Simulation summary

CdTe (F-43m) with Sb replacing 6.25% of the Te atoms (9.0×10²⁰ cm⁻³), periodically arranged neutral impurities, cell dimensions from r2SCAN+rVV10 for the undoped crystal, no spin-orbit interaction by LAK on r2SCAN geometries (remark: the same calculation in HSE06 missed its lab check) → calculated shift in bandgap energy from the undoped to the doped crystal (host-like band edges) -0.130 eV
InAs (F-43m) with Ga replacing 1.56% of the In atoms (2.8×10²⁰ cm⁻³), periodically arranged neutral impurities, cell dimensions from r2SCAN+rVV10 for the undoped crystal, no spin-orbit interaction by r2SCAN (remark: the same calculation in HSE06 missed its lab check) → calculated shift in bandgap energy from the undoped to the doped crystal (host-like band edges) -0.014 eV